Calculated properties

r2SCAN meta-GGA run on BaTcO3 (space group Pm-3m), (100) surface finished: surface energy = 1.29 J/m²
r2SCAN meta-GGA run on Ba2 Fe1 Mn1 O12 Sr2 Ta1 W1 (space group R3, No. 146), (10-11) slab (remark: may be polar) finished: surface energy = 1.10 J/m²
r2SCAN meta-GGA run on α-Fe2O3 (space group R-3c), (01-12) surface finished: surface energy = 1.24 J/m² [expt.: Fe2O3 (R-3c): mean surface energy 1.35 J/m² (300 K)]
r2SCAN meta-GGA run on Ba1 F1 Mg1 Sb1 (space group P4/nmm, No. 129), (102) slab finished: surface energy = 0.47 J/m²
r2SCAN meta-GGA run on LiLa4AlTiO10 (space group Cmc21), (010) surface finished: surface energy = 0.89 J/m²
r²SCAN+rVV10 run on bismuth tin telluride Bi2Sn3Te3 (space group Pm-3m, No. 221), (100) slab finished: surface energy = 0.39 J/m²
r2SCAN meta-GGA run on Ti3MoFe8 intermetallic (space group R3m, No. 160), (10-11) slab finished: surface energy = 2.59 J/m²
r2SCAN meta-GGA run on HfMn7Co16Si8 (space group Fm-3m), (100) surface finished: surface energy = 2.57 J/m²
r2SCAN meta-GGA run on barium strontium silicide Ba2Sr3Si7 (space group P-62m, No. 189), (22-41) slab finished: surface energy = 0.71 J/m²
r2SCAN meta-GGA run on MAX-phase Zr2GaC, (10-10) slab finished: surface energy = 1.72 J/m²
r²SCAN+rVV10 run on scandium arsenide Sc4As3 (space group Pnma, No. 62), (001) slab finished: surface energy = 1.34 J/m²
r2SCAN meta-GGA run on CdCr2SeS3 (space group Imm2), (001) surface finished: surface energy = 0.77 J/m²
r²SCAN+rVV10 run on Y2Rh3AuHg2 intermetallic (space group Pmmm, No. 47), (211) slab finished: surface energy = 1.52 J/m²
r2SCAN meta-GGA run on F6 Ra1 Si1 (space group F-43m, No. 216), (110) slab finished: surface energy = 0.26 J/m²
r2SCAN meta-GGA run on Be1 C1 N2 (space group P6_3cm, No. 185), (21-30) slab finished: surface energy = 0.98 J/m²
r2SCAN meta-GGA run on Ca4Y2Mn3Al9 intermetallic (space group P-3m1, No. 164), (20-1) slab finished: surface energy = 1.16 J/m²
r2SCAN meta-GGA run on yttrium iron phosphide YFe5P3 (space group Pnma, No. 62), (101) slab finished: surface energy = 1.77 J/m²
r2SCAN meta-GGA run on TaMn2Fe6 (space group R-3), (10-10) surface finished: surface energy = 2.34 J/m²
r2SCAN meta-GGA run on Ni2Pd3 intermetallic (space group I4/mmm, No. 139), (710) slab finished: surface energy = 1.60 J/m²
r2SCAN meta-GGA run on Zr3MnRuAlO (space group F-43m), (100) surface finished: surface energy = 2.13 J/m²
r2SCAN meta-GGA run on Mn3FeB2 (space group Fmm2), (102) surface finished: surface energy = 2.56 J/m²
r2SCAN meta-GGA run on zinc rhodium iridium sulfide Zn2RhIr3S8 (space group P-43m, No. 215), (111) slab (remark: may be polar) finished: surface energy = 1.17 J/m²
r2SCAN meta-GGA run on cobalt silicide CoSi (space group P2_1/c, No. 14), (10-3) slab, without spin polarization finished: surface energy = 2.07 J/m²
r2SCAN meta-GGA run on RhPdSn (space group Pnma), (101) surface finished: surface energy = 1.37 J/m²
r2SCAN meta-GGA run on iron cobalt antimonide FeCoSb (space group F-43m, No. 216), (110) slab finished: surface energy = 1.53 J/m²
r2SCAN meta-GGA run on Ti2NbTc intermetallic (space group Fm-3m, No. 225), (110) slab finished: surface energy = 2.07 J/m²
r²SCAN+rVV10 run on Ca1 Mg1 Pb1 Sn1 Te4 (space group Pmmm, No. 47), (001) slab finished: surface energy = 0.37 J/m²
r2SCAN meta-GGA run on Al1 Ba1 Na1 O6 W1 (space group P6_3mc, No. 186), (10-10) slab finished: surface energy = 0.73 J/m²
r²SCAN+U run on zinc iron gallium oxide Zn6FeGaO9 (space group P6_3/mmc, No. 194), (0001) slab (remark: may be polar) finished: surface energy = 1.22 J/m²
r2SCAN meta-GGA run on YMgCu4 intermetallic (space group Cmmm, No. 65), (010) slab finished: surface energy = 1.29 J/m²
r2SCAN meta-GGA run on manganese germanide Mn8Ge (space group I4/mmm, No. 139), (110) slab finished: surface energy = 1.63 J/m²
r2SCAN meta-GGA run on c-Zr3N4 (space group I-43d, No. 220), (100) slab (remark: may be polar) finished: surface energy = 2.00 J/m²